| compound | space group | case | method | result |
|---|---|---|---|---|
| InSnCrCl6 | P3 | +1.5% shear strain between [1-100] and [11-20] | rVV10 | largest local spin magnetic moment μ$_{spin}$ 2.705 μB; strain energy per atom 0.217 meV/atom; σ$_{shear}$ 0.183 GPa |
| ordered Mg$_{0.5}$Zn$_{0.5}$SnTe$_2$ | #10 | - | r2SCAN meta-GGA | calculated band gap E$_g$ 0.00 eV |
| RbMg3CdP3 | Pmm2 | on the lattice of CsMg3CdP3 | r2SCAN meta-GGA | calculated band gap E$_g$ 1.64 eV |
| triclinic H2AlCl5 | P1 | - | rev-vdW-DF2 | E$_f$ -1.10 eV/atom |